Computed values

[rev-vdW-DF2] (111) face of bare nickel, ordered monolayer of the carboxylic acid C13H23F3O2 (R-COOH → RCOO* + ½ H2, R = 12,12,12-trifluorododecyl), molecules packed at 3.85 per nm², 1 to a cell (remark: not checked against measurements; uncertain by about 0.2 μB): FM slab spin moment difference, coated minus uncoated = 0.1 μB per molecule
[binary-encounter-Bethe (BEB) theory on G0W0 levels//ωB97X-D3(BJ)] gaseous Pt(acac), name: (acetylacetonato)platinum (remark: not checked against measurements): Maxwell-averaged electron ionisation rate coefficient ⟨σv⟩ at Te = 2 eV = 1.3e-15 m³/s, Maxwell-averaged electron ionisation rate coefficient ⟨σv⟩ at Te = 3 eV = 7.9e-15 m³/s, Maxwell-averaged electron ionisation rate coefficient ⟨σv⟩ at Te = 5 eV = 4.1e-14 m³/s, Maxwell-averaged electron ionisation rate coefficient ⟨σv⟩ at Te = 10 eV = 1.8e-13 m³/s
[r²SCAN+rVV10] clean (110) InP, reaction NH3(g) → NH2* + H* (dissociative adsorption; NH2 goes to the In atom and H to the P atom) at two bonded surface atoms (bare In and bare P), simulation cell of area 1.47 nm²: ΔE_ZPE for the forward barrier from the adsorbed state = -0.14 eV, zero-point correction to ETS − E(separated reactants) = -0.04 eV, ZPE(adsorbed pre-reaction complex) − ZPE(separated reactants) = 0.10 eV, ΔZPE_rxn (separated reactants → product) = -0.01 eV
[HSE06 hybrid DFT] ZrSiO4 in I41/amd, La on Zr's site next to La on Zr's site, charge -1, spin 1/2, about Cs symmetry, nucleus: O with 1 Si at 1.61 Å, 1 Zr at 2.09 Å and 1 La at 2.49 Å, 4.53 Å from the atom with the most spin: net p-electron spin within the atom's projector augmented-wave sphere = 0.047 electrons
[HSE06 on r²SCAN geometries] amorphous gallium zinc oxide with an atomic Ga:Zn ratio of 1:1, Ga atom (bonded to 5 O; 3.31 Å from the defect) at interstitial H (charge -1; as a hydroxyl; nearest metals Zn at 2.3 Å, Zn at 2.5 Å, Zn at 2.6 Å, Zn at 2.6 Å and Ga at 2.8 Å) (remark: such values missed their lab check; a learned potential made the glass; metals trap two of the electrons): ⁷¹Ga C_Q = 10.9 MHz
[rev-vdW-DF2//r²SCAN+rVV10] adsorbed C2H2 on a bare monoclinic HfO2 (-111) surface, molecularly adsorbed at 0.76 per nm²: ΔE_ads (negative means binding) = -1.02 eV
[CCSD(T)//ωB97X-D3(BJ)] gas-phase ion-pair formation e⁻ + SnCl3(OMe) → SnCl2(OMe)⁺ + Cl⁻ + e⁻ (remark: not checked against measurements): thermochemical threshold at 0 K = 8.38 eV
[G0W0@ωB97X-D3(BJ)//ωB97X-D3(BJ)] gaseous ZnCl(NEt2), name: chloro(diethylamido)zinc (remark: not checked against measurements): ionisation energy of occupied level 8, counted from the highest, degenerate levels grouped = 14.1 eV, ionisation energy of occupied level 9, counted from the highest, degenerate levels grouped = 14.8 eV, ionisation energy of occupied level 10, counted from the highest, degenerate levels grouped = 15.5 eV, ionisation energy of occupied level 11, counted from the highest, degenerate levels grouped = 16.0 eV, ionisation energy of occupied level 12, counted from the highest, degenerate levels grouped = 16.2 eV, ionisation energy of occupied level 13, counted from the highest, degenerate levels grouped = 17.5 eV
[r²SCAN+rVV10] polar o-Hf0.5Zr0.5O2 with 3.12% of the cations replaced by Sr and 1.56% of the O sites left vacant as compensation, (111) film, in-plane biaxial strain 0%, a single quasi-random Zr16Hf15SrO63 configuration: d_polar, anion average, referenced to fluorite sites = 0.280 Å
[ωB97M-V//ωB97X-D3(BJ)] the gas-phase protolysis Ga(CH3)2(NH2) + NH3 → Ga(CH3)(NH2)2 + CH4 (remark: this method missed its lab check on activation energies): activation enthalpy at 298 K relative to the separated reactants on the singlet surface = 92.0 kJ mol⁻¹
[LAK with a full core hole on r²SCAN geometries] am-Ga2O3, O atom (of those within 4 Å) whose 1s level changes most at an O vacancy (charge 0) (remark: such values missed their lab check; a learned potential made the glass; some sites include a lasting rearrangement of the glass): site-averaged O K-edge XANES centroid (33 sites, range 528–548 eV, broadening 1 eV, aligned to the experimental ZnO peak) = 538.76 eV, spectral centre of mass of the O K-edge absorption (528 to 548 eV, 1 eV smearing, calibrated using the measured peak of ZnO, minimum among 33 sites) = 538.23 eV, O K-edge XANES centroid energy (max. of 33 sites, range 528–548 eV, broadening 1 eV, calibrated to the expt. ZnO peak) = 539.22 eV, 1-sigma spread of the intensity-weighted mean energy of the O K-edge absorption over 33 sites = 0.27 eV, O K-edge XAS centroid (528–548 eV, 1 eV broadening, calibrated to the measured ZnO peak, averaged over the 28 O sites bonded to 3 Ga) = 538.78 eV
[HSE06 on r²SCAN+rVV10 geometries] polar o-HfO2 with 6.25% of the cations replaced by La and 1.56% of the O sites left vacant as compensation, polar-phase (111) in-plane lattice, ε∥ = -3%, this phase in its lowest-energy epitaxial orientation, single quasirandom Hf30La2O63 supercell (remark: not checked against measurements): computed band gap (counting any defect levels) = 5.26 eV